Calculated properties

* substrate-free 1L 2H-MoSe2 with one S adatom: rev-vdW-DF2 (remark: such values missed their lab check) (0/-1) CTL above the VBM 1.79 eV, (0/-1) CTL below the CBM -0.29 eV, CTL (0/-1) w.r.t. vacuum -3.75 eV
* 4H-carborundum [P63mc, No. 186], point defect Au_i, total magnetic moment 0 μB for q = +1 and 1 μB for q = 0, metastable configuration at q = +1: DD-r2SCAN (remark: one charge is never the lowest (negative U)) (+1/0) CTL above the VBM 2.05 eV, (+1/0) CTL below the CBM 1.45 eV
* interstitial O in amorphous Ga-Zn oxide (Ga:Zn = 1:2), at a site where it rests at charge 0 as a peroxide ion, with O bonded to Ga at 1.90 Å, Zn at 2.08 Å, and O bonded to Zn at 1.92 Å, Zn at 1.98 Å: r2SCAN (remark: a learned potential made the glass; not checked against measurements, and a related check on crystals missed; one site in one model) (0/-2) CTL above the VBM 0.48 eV
* intralayer Ti interstitial in free-standing monolayer 2H-WS2: r2SCAN+rVV10 with spin–orbit coupling (remark: the same atoms are lower as another defect; such values missed their lab check) (-1/-2) CTL above the VBM 2.30 eV, (-1/-2) CTL below the CBM -0.58 eV, CTL (-1/-2) w.r.t. vacuum -3.43 eV
* V_S–V_S (adjacent, same plane) in free-standing 1T-PtS2 monolayer: HSE06 (remark: the defect holds the carrier little better than the perfect sheet does; an unsure charge correction; such values missed their lab check) (+2/+1) CTL above the VBM -0.19 eV, (+2/+1) CTL below the CBM 2.88 eV, CTL (+2/+1) w.r.t. vacuum -7.21 eV
* alpha-aluminum(III) oxide, point defect Ag_Al: r2SCAN with HSE06 band edges (remark: less sure for a partly filled d or f shell; the host's gap may be too narrow) (+2/+1) CTL above the VBM 1.17 eV, (+2/+1) CTL below the CBM 6.94 eV, (+1/0) CTL above the VBM 1.78 eV, (+1/0) CTL below the CBM 6.33 eV, (0/-1) CTL above the VBM 3.29 eV, (0/-1) CTL below the CBM 4.82 eV
* m-zirconium(IV) oxide, point defect H_i, most stable geometry for each charge state: DD-r2SCAN (remark: not checked against measurements) (+1/-1) CTL above the VBM 4.41 eV, dε(+1/-1)/dP, referenced to the VBM 16 meV/GPa, pressure coefficient of E_C − ε(+1/-1) -15 meV/GPa
* rutile tin(IV) oxide, point defect Gd_Sn: HSE06 (remark: a lower state may be missing; the carriers may be the host's own; a charge may not be stable; the host's gap may be too narrow; not checked against measurements; 4f levels left out) (+1/0) CTL above the VBM 0.25 eV, (+1/0) CTL below the CBM 2.61 eV
* monoclinic diarsenic triselenide [P21/c, No. 14], point defect W_i: G0W0@r2SCAN + r2SCAN+rVV10 relaxation energies (remark: a lower state may be missing; spin-orbit coupling matters here, and is left out; less sure for a partly filled d or f shell; not converged with the cell's size; not checked against measurements) (+2/+1) CTL above the VBM 0.54 eV, (+1/0) CTL above the VBM 1.01 eV, (0/-2) CTL above the VBM 1.66 eV
* In_i in a-SiOCN:H (11% H), averaged over the lowest-energy site in each cell: PBEsol on r2SCAN geometries (remark: not checked against measurements; the glass is a bond-switching model; charge or spin leaves the guest in some cells; inside a band) (+3/+2) CTL above the VBM -1.03 eV, (+2/+1) CTL above the VBM -0.74 eV
* interstitial of Se within the atomic layer of unsupported monolayer 2H-MoSSe (Janus): r2SCAN+rVV10 (remark: the same atoms are lower as another defect; such values missed their lab check) (0/-1) CTL above the VBM 1.92 eV, (0/-1) CTL below the CBM -0.25 eV, CTL (0/-1) w.r.t. vacuum -3.96 eV
* interstitial Li inside the layer in free-standing monolayer 2H-WSe2: rev-vdW-DF2 (remark: the same atoms are lower as another defect; such values missed their lab check) (0/-1) CTL above the VBM 1.07 eV, (0/-1) CTL below the CBM 0.53 eV, CTL (0/-1) w.r.t. vacuum -4.25 eV, (-1/-2) CTL above the VBM 2.03 eV, (-1/-2) CTL below the CBM -0.43 eV, CTL (-1/-2) w.r.t. vacuum -3.29 eV